Within ωB97X-D3(BJ), the gas-phase protolysis NbCl5 + CH3SH → Nb(CH3S)Cl4 + HCl is found to have a r_Nb–S (new bond in product 1) of 2.33 angstrom, a Mayer bond order between the newly bonded Nb and S atoms in the first product of 1.29, a Hirshfeld atomic charge of niobium in product 1 of 0.69 e, a newly formed H–Cl bond distance in product 2 of 1.28 angstrom and a Mayer bond index for the H-Cl bond formed in the second product of 0.99.